Simulation summary

Within r²SCAN+rVV10 with HSE06 band edges, tin monosulfide/platinum ditelluride bilayer (remark: this method failed a lab check: barrier for holes) is found to have a VBO (bottom layer − the top layer) of 0.670 eV. WSSe on PtSTe was studied in r²SCAN+rVV10 with HSE06 band edges (remark: this method failed a lab check: barrier for holes), where its VBO (bottom layer − the top layer) equals 0.256 eV. Within r²SCAN+rVV10 with HSE06 band edges, CdPSe3/zirconium disulfide bilayer (remark: this method failed a lab check: barrier for holes) is found to have a VBO (bottom layer − the top layer) of -0.715 eV. MgBr2 on Mo0.75W0.25Se2 was studied in r²SCAN+rVV10 with HSE06 band edges (remark: this method failed a lab check: barrier for holes), where its VBO (bottom layer − the top layer) equals 2.54 eV. WTeSe/tungsten diselenide bilayer was studied in r²SCAN+rVV10 with HSE06 band edges (remark: this method failed a lab check: barrier for holes), where its VBO (bottom layer − the top layer) equals 0.144 eV. MoSSe/molybdenum disulfide bilayer was studied in r²SCAN+rVV10 with HSE06 band edges (remark: this method failed a lab check: barrier for holes), where its VBO (bottom layer − the top layer) equals -0.617 eV. bismuth oxyiodide/In2Se3-tet bilayer was studied in r²SCAN+rVV10 with HSE06 band edges (remark: this method failed a lab check: barrier for holes), where its VBO (bottom layer − the top layer) equals 1.30 eV. In2Se3-oct on antimonene was studied in r²SCAN+rVV10 with HSE06 band edges (remark: unreliable, as it has next to no gap; this method failed a lab check: barrier for holes), where its VBO (bottom layer − the top layer) equals 1.43 eV. Mo0.5W0.5Se2/PbBi2Te4 bilayer was studied in r²SCAN+rVV10 with HSE06 band edges (remark: this method failed a lab check: barrier for holes), where its VBO (bottom layer − the top layer) equals -0.123 eV. Within r²SCAN+rVV10 with HSE06 band edges, HfSeS/molybdenum diselenide bilayer (remark: this method failed a lab check: barrier for holes) is found to have a VBO (bottom layer − the top layer) of 0.502 eV. MoTe2 on HfSe2 was studied in r²SCAN+rVV10 with HSE06 band edges (remark: this method failed a lab check: barrier for holes), where its VBO (bottom layer − the top layer) equals -0.715 eV. Within r²SCAN+rVV10 with HSE06 band edges, SrFI on ZrSe2 (remark: this method failed a lab check: barrier for holes) is found to have a VBO (bottom layer − the top layer) of 1.23 eV.